First-principles data

formula, symmetry, theory, N(E) within ~0.4 eV of E_F [states/eV per atom], degree of spin polarisation around E_F [%], largest atomic spin magnetic moment [μ_B]
Rh2MnZr, Fm-3m, r2SCAN+rVV10, 0.365, 4.04, 4.184